freestanding ZrO2 membrane with (111) faces and 6 cation layers, derived from the polar oIII polymorph (Pca2_1), polar axis c, with 1 × (OH⁻ added on the positive face and H⁺ added on the negative face), doped with 1 Al for Zr and 1 interstitial H per 46 Å² cell, dopants in the outermost cation layer at the polarization's negative face by LDA on r2SCAN+rVV10 geometries (remark: the same calculation in r2SCAN+rVV10 missed its lab check; includes a lasting rearrangement of the host) → segregation energy from the film's middle (negative if favorable) -1.360 eV per Al